| Formula | Symmetry | Theory | Remark | K/G | Longitudinal elastic wave velocity (v_l) [km s⁻¹] | Sound velocity v_T (shear mode) [km s⁻¹] | Mean acoustic wave velocity [km s⁻¹] | Debye temperature (Θ_D) [K] | Lower limit of lattice thermal conductivity [W/(m·K)] |
|---|---|---|---|---|---|---|---|---|---|
| BaPdBiSb | Cmcm | r2SCAN+rVV10 | metallic, and in good metals electrons carry most of the heat | 2.57 | 3.34 | 1.69 | 1.89 | 183 | 0.39 |